Computed values

## low-density a-InGaZnO₄ model with ρ = 4.75 g·cm⁻³, O atom (bonded to 1 In, 1 Ga and 1 Zn at 1.81 to 2.05 Å), pristine structure from quench run 1
HSE06 on r2SCAN geometries results
remark: such values missed their lab check; a learned potential made the glass; the sign means little, as η is near 1
quadrupole coupling C_Q of ¹⁷O: -5.20 MHz